crystal & space group & method & atomic volume [Å3/atom] \\
\hline
Fr2NaYF6 & Fm-3m & r²SCAN & 19.1 \\
TiNiPtGa & I$\bar{4}$m2 & r²SCAN & 13.9 \\
Rb2SiSe3 & C2/m & r2SCAN+rVV10 & 32.7 \\
Li$_{4}$MnSn$_{2}$Se$_{7}$ & Cc & r2SCAN+rVV10 & 25.1 \\
RbMgAsI6 & P312 & r2SCAN+rVV10 & 42.2 \\
Ba$_{3}$Cu$_{2}$Zn$_{2}$Sb$_{4}$ & P$\bar{3}$m1 & r2SCAN+rVV10 & 28.6 \\
La$_{5}$Co$_{2}$Ge & I4/mcm & r²SCAN & 26.5 \\
Cs$_{2}$PdCrS$_{4}$ & Fddd & r2SCAN+rVV10 & 27.9 \\
MnRh$_{2}$ & Pnma & r²SCAN & 13.7 \\
SrBi$_{2}$PuO$_{8}$ & Cmmm & r²SCAN & 16.0 \\
TlNpO$_{2}$(CO$_{3}$) & P6$_{3}$/mmc & r²SCAN & 15.2 \\
C$_{15}$H$_{9}$BrCl$_{2}$O & P2$_{1}$ & r2SCAN+rVV10 & 11.8 \\